Calculated properties

[r²SCAN] hexagonal SrNiAsH2 in P-6m2, #187: r2SCAN square-wire resistivity ρ (w = 8 nm, T = 300 K) = 33.1 μΩ·cm
[r²SCAN] tetragonal YbNi2B2C (ytterbium nickel borocarbide) in I4/mmm, #139: r2SCAN square-wire resistivity ρ (w = 8 nm, T = 300 K) = 36.3 μΩ·cm